{"formula": "YFe4Ge2", "sg": "Pnnm", "xc": "DFT (r2SCAN)", "ρ [g/cm3]": 7.20, "energy above the lowest-energy combination of other phases [meV atom⁻¹]": 42, "cohesive energy per atom [eV/atom]": 4.66, "N(EF) [per eV per atom]": 0.47}
{"formula": "La3Sn2I", "sg": "C2/m", "xc": "DFT-PBE", "magnetization M [μ_B/atom]": 0.00}
{"formula": "CsPt2Hg3", "sg": "P6/mmm", "xc": "r2SCAN+rVV10", "ρ [g/cm3]": 12.43, "cohesive energy per atom [eV/atom]": 2.74, "N(EF) [per eV per atom]": 0.312}
{"formula": "Pt2Al3", "sg": "P-3m1", "xc": "DFT (r2SCAN)", "ρ [g/cm3]": 9.82, "cohesive energy per atom [eV/atom]": 5.51, "N(EF) [per eV per atom]": 0.166, "experimental value": "Pt2Al3 (phase not stated): density = 9.862 g/cm³ (phase stable below 1794 K, X-ray)"}
{"formula": "Co7Ga", "sg": "Fm-3m", "xc": "DFT (r2SCAN)", "E_form [eV/atom]": 0.00}
{"formula": "Ba2Mn2Sb2O", "sg": "P63/mmc", "xc": "DFT-PBE", "E_form [eV/atom]": -1.02}
{"formula": "RaBaSiS4", "sg": "Pnma", "xc": "DD-RSH-CAM with spin-orbit coupling", "calculated energy band gap [eV]": 4.91}
{"formula": "Sc2BeSi3", "sg": "P6/mmm", "xc": "DFT (r2SCAN)", "V/N [A^3/atom]": 15.7}